rev-vdW-DF2//r2SCAN+rVV10 gives the etch step (*Si)(*SiH)SiF2 + HCl(g) → (*Si)SiClF2 + *SiH2 (HCl breaking the Si-Si chain bond; once the site has reacted with 1 HF) on Si(110), with one H on each top Si atom (1.25 nm² cell) (remark: not checked against measurements) a pre-reaction adsorption energy (negative = favorable) of -0.20 eV, a relative energy of the product (separated reactants = 0) of -0.02 eV and a product energy relative to the separated reactants at the best site found of -0.13 eV. r2SCAN+rVV10 gives an unsupported 2-cation-layer (111) slab cleaved from ferroelectric o-ZrO₂ (Pca21) (polar along c, each face carrying 4 H₂O per 46 Å² cell, with 1 H⁺ fewer on the positive face and 1 more on the negative face) (remark: not checked against measurements) an avg. bond length (cation layer no. 1 from the +P surface) of 2.154 Å and an avg. bond length (cation layer no. 2 from the +P surface) of 2.147 Å.